Q: What does PET-OMAD-S (machine-learned potential) give for VCuGa2 (P4/mmm)?
A: The V/N is 13.2 Å³/atom.

Q: What does DFT-PBEsol give for ScCu2InO4 (P-3m1) (remark: doubtful: two programs disagree under PBEsol)?
A: The phonon thermal conductivity perpendicular to the c-axis at room temperature is 15.96 W/(m·K) and the directionally averaged lattice thermal conductivity at room temperature without isotope scattering is 17.39 W/(m·K).